PBEsol gives Co replacing Rh (Co_Rh) in Sr2Rh2Ga3 (space group C2/m, no. 12) (1 of 8 replaced) (remark: doubtful: the cells may differ in a second way, such as a distortion that only some of them made, so their differences needn't come from the stated change) a substitution energy of 1.19 eV. r²SCAN predicts that LaScNi2Sn2 (space group P-3m1, no. 164) has an energy of formation of -0.71 eV per atom.